DFT results

With r2SCAN+U, we obtain for CrCaP₂O₇ [P1̄] a maximum on-site magnetic moment of 3.11 μB, a magnetic polarization J of 0.00 T and an energy change from FM to the most stable non-FM ordering of -9 meV per magnetic atom.
Calculations on Ca₄Ba₃Cs [P4/mmm] with r2SCAN, from the Fermi surface yield an average Drude plasma frequency of 1.61 eV.
Calculations on gold diantimonide [Pa3̄] with r2SCAN+rVV10 yield a majority-minus-minority spin polarisation of the current of 0.00 %, a vF (rms) of 7.97 10⁵ m/s, an ωp,min over all directions of 4.96 eV, a bulk resistivity times mean free path, ρ0λ of 16.7 10⁻¹⁶ Ω m², a ρλ along the best axis of 16.7 10⁻¹⁶ Ω m² and a highest ρλ among the transport axes of 16.7 10⁻¹⁶ Ω m².
With r2SCAN+rVV10, we obtain for AgPdMg₂GeSb [Pmm2] a density of 6.24 g cm⁻³, an E_compound − E_competing phases of 83 meV atom⁻¹, a cohesive energy (E_coh) of 3.35 eV per atom and a N(EF) of 0.31 per eV per atom.